NiSb2 (nickel diantimonide) (Pa-3) | HSE12s | mean density of states in a window of roughly ±0.4 eV centred on EF: 0.270 states/eV per atom